Q: What does r²SCAN on r²SCAN+rVV10 geometries give for a surface Ti atom (bonded to 5 N, and to O of the adsorbate; 0.3 Å above the adsorbate-free surface's top heavy atom) beside intact adsorbed MoOCl4 on bare TiN(100) (coverage 0.86 per nm²) (remark: partly dissociated, with a bond stretched by over 18%; may be in another magnetic state)?
A: The ground-state partial charge on Ti from Bader analysis is 2.00 e and the Ti local magnetic moment (spin part, ground state) is 0.00 Bohr magnetons.

Task: estimate the r²SCAN on r²SCAN+rVV10 geometries result for a surface Ti atom (bonded to 5 O, and to F of the adsorbate; 1.3 Å below the adsorbate-free surface's top heavy atom; one of 2 alike) beside reacted F2 (split into 2 × F (on Ti)) on hydroxylated anatase TiO2(001), with 4.7 terminal OH per nm² (coverage 0.78 per nm²) (remark: the real surface's full reconstruction is left out; other products may be lower).
Answer: ground-state partial charge on Ti from Bader analysis 2.31 e, final-state Bader charge of Ti, including the core-hole charge 2.12 e and initial-state Ti 2p3/2 CLS range over like atoms (max − min) 0.13 eV

Q: What does r²SCAN give for a pair made of substitutional Ba on the Hf site and substitutional Ti on the Hf site in monoclinic HfO₂ (P2₁/c) (charge -2, atom: Ti with 6 O at 1.76 to 2.16 Å, part of the defect)?
A: The ground-state q_Bader(Ti) is 2.29 e.

Q: What does r²SCAN give for Ti on Si's site next to interstitial H in 4H-SiC (P63mc) (4H polytype, charge -1, on the Si site with 4 C at 1.88 to 1.89 Å, atom: Ti with 1 H at 1.74 Å and 4 C at 2.02 to 2.09 Å, part of the defect)?
A: The ground-state q_Bader(Ti) is 1.78 e.